Ag2CdGeS4 [I-42m], +1% uniaxial strain along [100] by r2SCAN -> cell volume per atom 23.0 A^3/atom
rock-salt indium monoselenide [Fm-3m, cubic], +1% axial strain in the [001] direction by HSE06 -> calculated energy band gap 0.00 eV; vs observed: unstrained InSe (phase not stated): band gap 1.3 eV (298 K, direct, bulk)
ordered Mg0.5Zn0.5O [P63mc, hexagonal], at 6 gigapascals by HSE06 -> calculated energy band gap 3.56 eV; vs observed: Mg0.5Zn0.5O (alloy): band gap 4.5 eV (film)
Sc6Pd3Li2Ag [Immm] by SevenNet-0 (machine-learned potential) -> cell volume per atom 19.0 A^3/atom
Mg2CdZn3O6 [P3m1] by MACE-MPA-0 (machine-learned potential) -> formation energy from the elements -1.83 eV atom⁻¹
KNi2Se2 [I4/mmm, tetragonal], at 12 gigapascals by PBEsol -> density of states within about 0.2 eV of the Fermi energy 0.912 states/eV per atom, direction-averaged Drude plasma frequency 3.650 eV, unscreened plasma energy in the basal plane 3.941 eV, Drude plasma frequency for light polarized along c 2.985 eV, ρ0λ averaged over transport directions 12.11 10⁻¹⁶ Ω m², basal-plane ρλ 9.859 10⁻¹⁶ Ω m²
CrInO2 [R-3m, rhombohedral], +1% biaxial strain parallel to (11-20) by PBEsol -> lowest zone-center optical phonon frequency (negative if imaginary) 60.03 cm^-1
AlC2STi4 [P-6m2, hexagonal] by RPA@r2SCAN -> formation energy from the elements -1.06 eV atom⁻¹
Hf2NTl [P63/mmc, hexagonal] by r2SCAN+SOC -> cell volume per atom 16.9 A^3/atom
W3MoS2Se6 [P3m1], +1.5% biaxial strain in the (0001) plane by PET-OMat-S+D3(BJ) (machine-learned potential) -> lowest zone-center optical phonon frequency (negative if imaginary) 16.14 cm^-1
BaCsHgSb [F-43m, cubic] by PBEsol -> conduction-band effective mass 0.17 mₑ
ordered NaHgTe0.5Se0.5 [C2/m, monoclinic] by r2SCAN (remark: without LO-TO splitting) -> top zone-centre optical mode 222 cm^-1